Simulation summary

| crystal | space group | case | method | G_0W_0(PBEsol) QP spectral weight Z at the Fermi energy | G0W0 band narrowing at the Fermi level (PBEsol starting point) [%] | G0W0 occupied bandwidth (PBEsol starting point) [eV] |
|---|---|---|---|---|---|---|
| 2H-NbSe2 | P63/mmc | start: PBEsol | G₀W₀@PBEsol | 0.63 | -29 | 5.51 |
| tetragonal Cu<sub>2</sub>NiZn | P4/mmm | start: PBEsol | G₀W₀@PBEsol | 0.66 | 16 | 10.37 |